DFT results

| compound | space group | case | method | remark | result |
|---|---|---|---|---|---|
| NbC | P63/mmc | - | LAK | - | DOS within ~0.2 eV of EF 0.441 states/eV per atom; ⟨vF⟩ 6.063 10⁵ m/s |
| O9Pb3SnZr2 | Cmmm, orthorhombic | - | HSE06@PBE | - | calculated lowest direct band-gap energy E_dir 3.716 eV |
| I3Sb | - | two-dimensional crystal, +0.8% biaxial strain in its plane | PET-OMat-S (machine-learned potential) | without LO-TO splitting | ω_max(Γ) 166 cm^-1 |
| CuO2Zn | P3m1, trigonal | - | SCAN | doubtful: it includes the strain energy of another functional's geometry | enthalpy of formation -1.07 eV per atom |